Calculated properties

## tetragonal AgIn₂PSe₂ (I-4m2)
r²SCAN + spin-orbit coupling results
remark: The undoped crystal's own electrons and holes change the coefficient by 10 μV/K or more up to 10¹⁹ per cm³ at 600 K and up to 10¹⁹ at 900 K, and the second set's often at heavier doping and lower temperature too. Those values, of which some even have their sign reversed, hang on the gap, and on giving electrons and holes the same relaxation time. r2SCAN usually makes a gap too narrow. HSE06 gives these bands a gap of 0.81 eV
undoped Seebeck coefficient with scattering by density of states (300 K): -530 μV/K
undoped Seebeck coefficient with scattering by density of states (600 K): -240 μV/K
undoped Seebeck coefficient with scattering by density of states (900 K): -150 μV/K

## orthorhombic AlTaO₄ (Pnc2)
r²SCAN results
largest Pockels coefficient: 4.98 pm/V
largest n3r: 42.6 pm/V
largest n3r over the permittivity along the field: 2.29 pm/V

## tetragonal Ti₂NiRuSb₂ (I-42d), electrons as charge carriers
HSE06 + spin-orbit coupling results
Seebeck coefficient at 900 K (doping 1e+18 per cm³): -116 μV/K
Seebeck coefficient at 900 K (doping 1e+19 per cm³): -434 μV/K
Seebeck coefficient at 900 K (doping 1e+20 per cm³): -294 μV/K
Seebeck coefficient at 900 K (doping 1e+21 per cm³): -122 μV/K

## BaMnV2O8 (C2/m)
r²SCAN+U and HSE06 results
strongest infrared line: 684 cm-1
strongest infrared line's intensity: 4770 km/mol
total infrared intensity: 15462 km/mol
highest polar longitudinal frequency: 984 cm-1